Q: What does r²SCAN-L give for a scandium-for-calcium substitution (ScCa) in ordered Sr$_{0.5}$Ca$_{0.5}$Si$_2$ [P$\bar{3}$m1] (1 in 4)?
A: The average DOS within approximately ±0.4 eV of the Fermi level is 0.226 states/eV per atom.

Task: estimate the SevenNet-l3i5 (machine-learned potential) result for a neutral V vacancy (14-fold site) in V6Al2C [Immm] (36-atom cell, from the pure elements) (remark: doubtful: it relaxed to a cell whose proportions differ from the given one's by over 8%).
Answer: formation energy E$_f$ 2.4 eV

Q: What does HSE06 give for a gallium-for-silicon substitution (GaSi) (site 1 of 2) in MgBeSi$_2$P$_4$ [I$\bar{4}$] (1 in 10)?
A: The computed E$_{gap}$ (HOMO-LUMO) is 0.000 eV.

Task: estimate the r²SCAN result for the La$_5$Ir$_2$Zn$_5$(1 0 0) surface [C2/m] (17.2 Å film).
Answer: vacuum work function 2.6 eV